Simulation summary

* reaction Ir(C2H4)2(Cp)* → Ir(C2H4)(Cp)* + C2H4* on Ir(211): r2SCAN+rVV10//rev-vdW-DF2 (remark: the same calculation in rev-vdW-DF2 missed its lab check; it probably has a faster way to split) forward barrier E$_{a}$,fwd, referenced to the adsorbed reactant 0.45 eV, apparent activation energy relative to the gas-phase reactant -3.83 eV
* InGaZnO4 (P2/m), vacancy of O next to a vacancy of O, with its cations ordered, in its lowest form at each charge: DD-r2SCAN (remark: not checked against measurements) lowest of the three principal elastic dipole components, charge +2, Fermi level pinned to the VBM (positive = lattice dilation) -9.0 eV, median eigenvalue of P$_{ij}$ for q = +2 and E$_{F}$ = E$_{v}$ (positive = lattice expansion) 7.1 eV, highest elastic dipole principal value for the defect with charge +2, Fermi level at the top of the valence band (expansion positive) 15.4 eV
* hydroxylated low-cristobalite SiO$_{2}$(101) with 4.9 non-geminal silanols per nm², after 1.2 HF per nm² have adsorbed, reaction HF(g) → HF(surface, split or whole), lateral cell area of 1.63 nm²: (RPA+rSE)@PBEsol//r2SCAN+rVV10 (remark: not checked against measurements) ΔE$_{r}$ averaged over coverage from 0 to this value -1.02 eV
* the gas-phase ion-pair formation e⁻ + MgClI → MgI⁺ + Cl⁻ + e⁻: B2GP-PLYP-D3(BJ)//ωB97X-D3(BJ) (remark: not checked against measurements) thermodynamic threshold (T = 0 K) 8.54 eV
* O vacancy near the amorphous Al$_{2}$O$_{3}$/β-Ga$_{2}$O$_{3}$($\bar{2}$01) interface, at a depth of 5.4 Å in amorphous Al$_{2}$O$_{3}$ from interface 2, 3-fold coordinated by Al: HISS (remark: one site in one model; a metastable level in HSE06; not converged with the cell's size; the same calculation in HSE06 missed its lab check) E(+1/0) − E$_{V}$(β-Ga$_{2}$O$_{3}$) 4.79 eV
* tellurium-doped germanium (Fd-3m) with a substitutional dopant concentration of 2.0×10²⁰ cm⁻³ (0.463 at.%), periodic dopants in charge state q = 0, undoped lattice parameters from r2SCAN, w/o SOC, CB edge taken as E$_{c}$(L): r²SCAN (remark: not checked against measurements; its carriers are neither clearly free nor bound) Ω$_{cell}$ × rms electron–dopant matrix element M$_{kk}$′ for k and k′ 1.11 Å⁻¹ apart at 0.03 eV from the band edge 160 eV Å³
* gaseous HfHF⁺, doublet, cation of: fluorohydridohafnium: ωB97X-D3(BJ) d(Hf–H) 1.788 Å, d(Hf–F) 1.824 Å, F–Hf–H angle 103 degrees
* ullmannite-type PdSbS, r2SCAN lattice parameters and atomic positions: PBEsol + Boltzmann transport with a constant mean free path (remark: the same calculation in r2SCAN missed its lab check; the mean Hall coefficient's sign depends on the scattering that is assumed) ordinary Hall coefficient R$_{0}$ in the weak-field limit at 295 K (negative for electron-like carriers) 6.93 ×10⁻¹⁰ m³/C
* fcc Rh bicrystal boundary of asymmetric tilt type, 19.1° about [111], plane pair ($\bar{1}$ 5 $\bar{4}$)/($\bar{1}$ 2 $\bar{1}$): LAK + Landauer transport (remark: the same calculation in r2SCAN missed its lab check; a form of nearly equal energy has another resistance) specific resistance 0.367 fΩ m², mean reflection coefficient for electrons arriving from the ($\bar{1}$ 5 $\bar{4}$) grain 46.0 %, mean reflection coefficient for electrons arriving from the ($\bar{1}$ 2 $\bar{1}$) grain 46.2 %, Landauer–Büttiker conductance per unit area 1.255 ×10¹⁵ S/m²
* Si(111) with every top Si atom bearing a single H, etch step (*Si)SiF3 + HF(g) → *SiH + SiF4(g) (HF breaking the last Si-Si back bond), lateral cell area of 1.15 nm²: r2SCAN+rVV10 (remark: this method missed its lab check on barriers) activation barrier relative to the adsorbed state 1.41 eV, transition-state energy vs. reactants at infinite separation 1.18 eV, reverse activation energy from the adsorbed products 2.55 eV
* Ru (P6$_{3}$/mmc), P–vacancy complex, P coordinated by 12 Ru: r²SCAN (remark: rough, from a coarse k-mesh) relaxation volume ΔV$_{rel}$ -1.3 Å3
* gas-phase ion-pair formation e⁻ + thiophene → C4H3S⁺ (SMILES [c]1ccsc1) + H⁻ + e⁻: CCSD(T)//ωB97X-D3(BJ) (remark: not checked against measurements; a ground state's spin is unsure) thermodynamic threshold (T = 0 K) 12.92 eV
* substitutional N on the S sublattice next to an adjacent V_S in the same S sublayer of unsupported monolayer 2H-WS$_{2}$: rev-vdW-DF2 (remark: such values missed their lab check) charge-state transition level (0/+) referenced to the VBM -0.19 eV, charge-state transition level (0/+) under the CBM 2.05 eV, ε(+1/0) − E$_{vac}$ -6.12 eV, charge-state transition level (-/0) referenced to the VBM 0.73 eV, charge-state transition level (-/0) under the CBM 1.14 eV, ε(0/-1) − E$_{vac}$ -5.20 eV
* C (Fd$\bar{3}$m), Ni on a lattice site ($\mathrm{Ni_{C}}$), overall spin moment 1 μB when the defect charge is +1, 2 μB when it is 0: HISS (remark: the spin is unsure; such barriers missed their lab check, and real ones can be far lower) Marcus hole-capture barrier, q = 0 1.88 eV
* rubidium copper sulfide RbCu$_{4}$S$_{3}$ (P4/mmm), r2SCAN lattice parameters and atomic positions: HSE06 + Boltzmann transport with a constant mean free path (remark: the same calculation in r2SCAN missed its lab check; so anisotropic that a polycrystal's value can lie far from the mean) apparent carrier density 1/(e·abs(⟨R$_{H}$⟩)) at 295 K 0.654 ×10²² cm⁻³, μ$_{H}$/λ at 295 K (mean free path λ in nm) 3.16 cm² V⁻¹ s⁻¹
* gas-phase reaction InH2(NH2) → InH + NH3: transition-state theory on r2SCAN-D4//PBE0-D3(BJ) (remark: not checked against measurements) base-10 logarithm of the high-pressure limiting rate constant (in s⁻¹) at 200 °C -7.8, base-10 logarithm of the high-pressure limiting rate constant (in s⁻¹) at 300 °C -4.1, base-10 logarithm of the high-pressure limiting rate constant (in s⁻¹) at 400 °C -1.5
* a 3-atom Ru cluster on bare cubic TaN(100), distorted, lowest flat-lying form: PBEsol (remark: a soft, vacancy-free slab, unlike the real crystal) shortest Ru-Ru internuclear distance in the cluster 2.59 Å, d$_{min}$ to surface N 1.91 Å, overall charge state of the cluster from Bader charge analysis -0.94 e, Σm_Hirshfeld over the cluster atoms (spin only) 0.0 Bohr magnetons, metal–support adhesion energy of the whole cluster, with the free cluster held in its adsorbed shape (positive if bound) 12.49 eV
* a-InGaZnO (In:Ga:Zn = 5:1:6), Zn atom (bonded to 4 O; 3.29 Å from the defect) at interstitial H (charge +1; as a hydroxyl; nearest metals Zn at 2.5 Å, Zn at 2.6 Å, In at 2.7 Å, In at 3.0 Å and Zn at 3.3 Å): HSE06 on r2SCAN geometries (remark: such values missed their lab check; a learned potential made the glass; the sign means little, as η is near 1) zinc-67 quadrupolar coupling C_Q -27.6 MHz
* indium nitride InN (P6$_{3}$mc), Bi substituting for N at the I1 intrinsic stacking fault on (0001), charge state 0: HSE06 on r2SCAN geometries (remark: not checked against measurements) segregation energy at the site closest to the fault plane (negative = bound) -0.129 eV
* amorphous indium zinc oxide with an atomic In:Zn ratio of 1:5, Zn atom (bonded to 4 O; 3.22 Å from the defect) at an O vacancy (charge +2; the missing O was bonded to 4 Zn; nearest metals Zn at 1.9 Å, Zn at 2.0 Å, Zn at 2.1 Å, Zn at 2.5 Å and Zn at 2.9 Å): r²SCAN (remark: not checked against measurements; a learned potential made the glass; without the cell's charged background, about 0.2 eV higher per unit of positive charge; with the core hole its sign may differ) ΔE$_{B}$(Zn 1s, initial state) with respect to the pristine-film Zn average 0.09 eV, change in the atom's initial-state Zn 1s binding energy on introducing the defect 0.01 eV
* wz-AlN with a cation-site Gd concentration of 33.3%, (0001)-oriented film at -3% biaxial strain, single Al$_{32}$Gd$_{16}$N$_{48}$ special quasirandom structure, monodomain: r²SCAN (remark: not checked against measurements) elastic stiffness constant C$_{11}$ 252 GPa, elastic stiffness constant C$_{12}$ 133 GPa, elastic stiffness constant C$_{13}$ 125 GPa, elastic stiffness constant C$_{33}$ 285 GPa, elastic stiffness constant C$_{44}$ 46 GPa
* aqueous Sc-N scission with OH⁻ as the etching species (Sc(OH)$_{2}$(H$_{2}$O)-NHSc(OH)$_{2}$(H$_{2}$O) cluster for ScN), 3 extra explicit H2O, [etchant] = 1 M, hydrolysis pathway: LC-ωPBE-D3(BJ)/SMD//B3LYP-D4 (remark: this method missed its lab check; includes the metal's uptake of water; the metal may hold too few waters; forms with a further bridge, which can be much lower, were left out) G$_{rel}$ of the reactant complex (RC) at 25 °C, with the infinitely separated reactants set to zero -64.9 kJ/mol, Gibbs energy of the transition state relative to the separated reactants (Sc-N breaks and H transfer, 25 °C) -25.0 kJ/mol, ΔG(separated reactants → product complex) at 25 °C -102.0 kJ/mol
* dissociative electron ionisation of an isolated SnH$_{2}$Cl molecule giving neutral SnH$_{2}$, Cl⁺ and 2 outgoing electrons: CCSD(T)//ωB97X-D3(BJ) (remark: not checked against measurements) thermodynamic threshold (T = 0 K) 15.68 eV
* monoanion [WO$_{3}$(OH)]⁻ in water solution, tetrahedral configuration, multiplicity 1: B3LYP-D4/C-PCM with no outer waters W–O(oxido) bond length 1.764 Å, W–OH bond length 1.920 Å